{"formula": "LaYTe6", "case": "sheet, +1.5% biaxial strain in its plane", "xc": "PBEsol", "average nearest-neighbor distance ⟨dNN⟩ [Å]": 3.151, "separation of the outermost nuclei along the surface normal [Å]": 9.126, "shortest Y nearest-neighbour distance [Å]": 3.172, "longest center-to-vertex distance in the Y coordination polyhedron [Å]": 3.279}
{"formula": "alpha-quartz SiO2", "case": "-3% biaxial strain in the (0001) plane, other dimensions held", "xc": "PBEsol", "average nearest-neighbor distance ⟨dNN⟩ [Å]": 1.619, "shortest O nearest-neighbour distance [Å]": 1.619, "longest center-to-vertex distance in the O coordination polyhedron [Å]": 1.625}
{"formula": "tetragonal CdTeMoO6", "sg": "#113", "case": "-4.5% biaxial strain in the (001) plane, other dimensions held", "xc": "rev-vdW-DF2", "average nearest-neighbor distance ⟨dNN⟩ [Å]": 1.874, "shortest Mo nearest-neighbour distance [Å]": 1.736, "longest center-to-vertex distance in the Mo coordination polyhedron [Å]": 1.837}
{"formula": "orthorhombic TaMo3S8", "sg": "#44", "case": "+1% uniaxial strain along [001], other dimensions held", "xc": "PBE+D3(BJ)", "average nearest-neighbor distance ⟨dNN⟩ [Å]": 2.412, "shortest S nearest-neighbour distance [Å]": 2.408, "longest center-to-vertex distance in the S coordination polyhedron [Å]": 2.449}
{"formula": "cubic NiSc", "sg": "#221", "case": "+3% biaxial strain in the (001) plane, other dimensions held", "xc": "r2SCAN", "average nearest-neighbor distance ⟨dNN⟩ [Å]": 2.783, "shortest Sc nearest-neighbour distance [Å]": 2.783, "longest center-to-vertex distance in the Sc coordination polyhedron [Å]": 2.783}
{"formula": "orthorhombic TiGe3O8", "sg": "#65", "case": "on the lattice of TiSi3O8", "xc": "PBEsol", "average nearest-neighbor distance ⟨dNN⟩ [Å]": 1.817, "average distance from the Ge site to its 6 nearest neighbors [Å]": 1.821}
{"formula": "NbSe2", "case": "sheet, -0.75% biaxial strain in its plane", "xc": "LDA", "average nearest-neighbor distance ⟨dNN⟩ [Å]": 2.569, "separation of the outermost nuclei along the surface normal [Å]": 3.350, "shortest Se nearest-neighbour distance [Å]": 2.569, "longest center-to-vertex distance in the Se coordination polyhedron [Å]": 2.569}
{"formula": "GaTe", "case": "free-standing 2D crystal, on the lattice of GaSe", "xc": "PBE", "average nearest-neighbor distance ⟨dNN⟩ [Å]": 2.534, "separation of the outermost nuclei along the surface normal [Å]": 5.286, "average distance from the Te site to its 3 nearest neighbors [Å]": 2.620}